First-principles data

Formula	Space group	Case	Functional	Remark	Result
hexagonal ZnPbS2	P-6m2, hexagonal	-	rev-vdW-DF2	doubtful	c 17.31 Å
hexagonal Ag3Ca3PAs2	P-6, hexagonal	-	MACE-MPA-0 (machine-learned potential)	-	formation energy from the elements -0.8 eV per atom
Co4NiSi10	Immm	-	MACE-MPA-0 (machine-learned potential)	-	volume per atom 13 Å³ per atom
GeO2	-	nanosheet	GGA-PBE	-	average in-plane Young's modulus Y_2D 53.14 N/m